Simulation summary

Task: estimate the PET-MAD-S 1.6 (machine-learned potential) result for AgGa3P2Se2 (P-4m2).
Answer: formation energy per atom -0.52 eV per atom

Q: What does DFT-PBEsol give for MnCoFe2 (P4/mmm) (2 + 2 superlattice)?
A: The formation energy per atom is 0.05 eV per atom.

Task: estimate the WC result for Ca2CdZnS4 (Pmm2) (remark: doubtful: it includes the strain energy of another functional's geometry).
Answer: formation energy per atom -1.26 eV per atom

Task: estimate the DFT (LDA) result for RhSn2 (Cmce) (remark: doubtful: it includes the strain energy of another functional's geometry).
Answer: formation energy per atom -0.47 eV per atom

Q: What does OFR2 give for Nb3Ru2V3 (Amm2) (1 + 1 superlattice) (remark: doubtful: it includes the strain energy of another functional's geometry)?
A: The formation energy per atom is -0.19 eV per atom.

Task: estimate the MS-B86bl result for As2Mg2PSbSn2 (P1) (1 + 1 superlattice) (remark: doubtful: it includes the strain energy of another functional's geometry).
Answer: formation energy per atom -0.27 eV per atom

Task: estimate the MACE-MPA-0 (machine-learned potential) result for AgCo6IrNb2Ta2 (R3m) (1 + 1 superlattice).
Answer: formation energy per atom -0.07 eV per atom

Task: estimate the MACE-MPA-0 (machine-learned potential) result for MgNbFeCo (P4/mmm) (2 + 2 superlattice).
Answer: formation energy per atom -0.01 eV per atom

Task: estimate the PET-OMat-S (machine-learned potential) result for Mg3Cd3SeSTe4 (Cm) (2 + 2 superlattice).
Answer: formation energy per atom -0.77 eV per atom

Q: What does DFT-PBEsol give for MgNi2Si2Sr (P-3m1)?
A: The formation energy per atom is -0.52 eV per atom.

Q: What does DFT-PBEsol give for LiPd2 (Fd-3m)?
A: The formation energy per atom is -0.18 eV per atom.

Q: What does DFT-HSE06 give for CoNbPtRu (Pmmm) (remark: doubtful: it includes the strain energy of another functional's geometry)?
A: The formation energy per atom is -0.32 eV per atom.

Q: What does RPA@r2SCAN give for MgZr2 (R-3m)?
A: The formation energy per atom is 0.03 eV per atom.

Task: estimate the DFT-r2SCAN result for AgCo8Fe (P2/c) (2 + 2 superlattice).
Answer: formation energy per atom 0.12 eV per atom

Q: What does DFT (LDA) give for IrRhTiZn (F-43m) (remark: doubtful: it includes the strain energy of another functional's geometry)?
A: The formation energy per atom is -0.77 eV per atom.

Task: estimate the DFT-PBEsol result for AsHgP (R3m).
Answer: formation energy per atom 0.09 eV per atom